Calculated properties

- antifluorite Na2S (Fm-3m): PBE+D3(BJ) calculated direct band gap 2.655 eV